{"formula": "surface reaction between MoO2Br2* and AlH2* giving AlH2Br* and MoO2Br* on molybdenum (110)", "xc": "RPBE//rev-vdW-DF2", "remark": "this method puts whole depositions too far uphill", "reaction energy E_rxn, non-interacting separate adsorbates [eV]": -0.19}
{"formula": "amorphous oxide with a metal composition of In:Ga:Zn = 5:1:6", "case": "O atom (bonded to 4 Zn at 1.91 to 2.34 Å), quenched sample no. 1, free of defects", "xc": "r²SCAN", "remark": "such values missed their lab check; a learned potential made the glass", "¹⁷O C_Q [MHz]": 4.56, "η_Q": 0.60}